orthorhombic intermetallic Ca6PdAu5 (010) (Cmmm, No. 65), d_slab = 22.6 Å by HSE => mean density of states in a window of roughly ±0.2 eV centred on EF 0.549 states/eV per atom
orthorhombic HfZr2N (hafnium zirconium nitride) (Immm, No. 71), (010) face, d_slab = 4.4 Å by GGA-PBEsol => mean density of states in a window of roughly ±0.2 eV centred on EF 0.625 states/eV per atom